Simulation summary

[DFT (r2SCAN)] YPtB in P213: formation energy = -0.95 eV/atom
[r2SCAN+rVV10] TeSO in P1̄, no. 2, spin-paired calculation: formation energy = -0.55 eV/atom
[DFT (r2SCAN)] niobium palladium carbide Nb₃Pd₄C₃ in I4/mmm, no. 139: formation energy = -0.35 eV/atom
[r2SCAN+rVV10] Ir₂AsO₅ in Immm, no. 71: formation energy = -0.74 eV/atom
[r2SCAN+rVV10] BiLa₄SbO₁₀ in P1̄, no. 2, spin-paired calculation: formation energy = -2.98 eV/atom
[DFT (r2SCAN)] hafnium manganese antimonide HfMnSb in F4̄3m, no. 216: formation energy = -0.17 eV/atom
[r2SCAN+rVV10] mercury zinc telluride Hg₂ZnTe₃ in Cc, no. 9: formation energy = -0.28 eV/atom
[r2SCAN+rVV10] bismuth scandium telluride BiScTe₃ in R3m, no. 160: formation energy = -0.83 eV/atom
[DFT (r2SCAN)] barium lanthanum tungsten arsenide Ba₃LaWAs₅ in P1̄, no. 2: formation energy = -1.16 eV/atom
[DFT (r2SCAN)] Ba2PdO3 in Immm: formation energy = -2.20 eV/atom
[rev-vdW-DF2] lithium tin arsenide LiSn₂As₂ in R3̄m, no. 166: formation energy = -0.28 eV/atom
[DFT (r2SCAN)] barium silver tungsten telluride Ba₂Ag₂WTe₅ in P1̄, no. 2: formation energy = -0.85 eV/atom
[r2SCAN+rVV10] ZrInSbO₆ in P2₁, no. 4: formation energy = -2.44 eV/atom
[DFT (r2SCAN)] KCo2N2 in I4/mcm: formation energy = -0.03 eV/atom
[DFT (r2SCAN)] palladium telluride Pd₂Te in Pnma, no. 62: formation energy = -0.31 eV/atom
[DFT (r2SCAN)] Mn17Co10SnSi8 in I4/mmm: formation energy = -0.32 eV/atom